Computed values

[transition-state theory on rev-vdW-DF2//r²SCAN+rVV10 (no better than guessing on published processes)] clean Cu(111) vs. amorphous SiO2 with 4.1 OH/nm², initial uptake of tetrakis(ethylmethylamido)hafnium after the inhibitor pyridine (100 Pa; a layer with a one-molecule gap in each cell wherever it stays), P_prec = 10 Pa (remark: this method missed its lab check on sticking probabilities; first steps on ideal surfaces, not a film's selectivity; one patch of a glass that a learned potential made; the slab has a lower form; this approach missed its lab check on selectivity; uptake on Cu(111) is rough; uptake on SiO2 may be too high): log10 of the ratio of the uptake rate on Cu(111) to that on SiO2 at 150 °C = 0.0, log10 of the ratio of the uptake rate on Cu(111) to that on SiO2 at 250 °C = -0.4, log10 of the ratio of the uptake rate on Cu(111) to that on SiO2 at 350 °C = -1.5